At the PBEsol level, Li2Cd2NAs in R3m (at 5 GPa) shows an average volume per atom of 15 A^3/atom.